Computed values

* SrScSb (P4/nmm), (100) surface, 4.5 Å film: r²SCAN+SOC ionization potential 2.9 eV
* tetragonal PtAgCu₂ (I4/mmm), Ni substituting for Cu, 1 in 16: HSE06 substitution energy 0.7 eV
* K2CdSiTe4, (100) film, about 13 Å thick (on the ordered crystal's own axes): r2SCAN ionization potential 5.6 eV
* tetragonal BaSr₂AlO₄F (I4/mcm), Ca substituting for Sr, 1 in 8: HSE06 substitution energy -0.1 eV